DFT results

crystal & symmetry & method & result \\
\hline
La$_{4}$O$_{5}$Te & I$\bar{4}$ & r2SCAN & ρ$_{calc}$ 6.34 g/cc; decomposition energy ΔE$_{d}$ (compound minus competing phases) 80 meV/atom; cohesive energy E$_{c}$ 6.63 eV per atom \\
CaHfO$_{3}$ & R$\bar{3}$ & r2SCAN & ρ$_{calc}$ 6.56 g/cc; decomposition energy ΔE$_{d}$ (compound minus competing phases) 31 meV/atom; cohesive energy E$_{c}$ 7.02 eV per atom \\
Mo$_{2}$NiRu & Pmmn & r2SCAN & ρ$_{calc}$ 10.64 g/cc; decomposition energy ΔE$_{d}$ (compound minus competing phases) 33 meV/atom; cohesive energy E$_{c}$ 5.55 eV per atom; electronic DOS g(E$_{F}$) 0.68 per eV per atom \\
Ba$_{4}$CuNiTi$_{2}$O$_{12}$ & C2/m & r2SCAN & ρ$_{calc}$ 5.91 g/cc; decomposition energy ΔE$_{d}$ (compound minus competing phases) 42 meV/atom; cohesive energy E$_{c}$ 5.57 eV per atom \\
CaEu2Ag2 & Cmmm & r2SCAN & ρ$_{calc}$ 5.81 g/cc; decomposition energy ΔE$_{d}$ (compound minus competing phases) 25 meV/atom; cohesive energy E$_{c}$ 2.67 eV per atom; electronic DOS g(E$_{F}$) 0.65 per eV per atom \\
Pt$_{3}$In$_{5}$ & I4/mmm & r2SCAN & ρ$_{calc}$ 11.55 g/cc; decomposition energy ΔE$_{d}$ (compound minus competing phases) 45 meV/atom; cohesive energy E$_{c}$ 4.20 eV per atom; electronic DOS g(E$_{F}$) 0.35 per eV per atom \\
LiCrVO$_{4}$ & Imma & r2SCAN+U & ρ$_{calc}$ 4.10 g/cc; decomposition energy ΔE$_{d}$ (compound minus competing phases) 23 meV/atom \\
Li$_{3}$CoN$_{2}$ & Ibam & r2SCAN & ρ$_{calc}$ 3.34 g/cc; decomposition energy ΔE$_{d}$ (compound minus competing phases) -15 meV/atom; cohesive energy E$_{c}$ 3.57 eV per atom \\
Ba$_{2}$CeN$_{2}$ & P4/nmm & r2SCAN+rVV10 & ρ$_{calc}$ 5.36 g/cc; decomposition energy ΔE$_{d}$ (compound minus competing phases) 133 meV/atom; cohesive energy E$_{c}$ 4.63 eV per atom \\
Se$_{7}$S$_{2}$ & C2 & r2SCAN+rVV10 & ρ$_{calc}$ 4.33 g/cc; decomposition energy ΔE$_{d}$ (compound minus competing phases) 17 meV/atom; cohesive energy E$_{c}$ 2.77 eV per atom \\
Sc3AsS3 & I4132 & r2SCAN+rVV10 & ρ$_{calc}$ 3.44 g/cc; decomposition energy ΔE$_{d}$ (compound minus competing phases) 17 meV/atom; cohesive energy E$_{c}$ 5.59 eV per atom \\
V$_{2}$MoO$_{8}$ & P$\bar{3}$m1 & r2SCAN+D4 & ρ$_{calc}$ 3.59 g/cc \\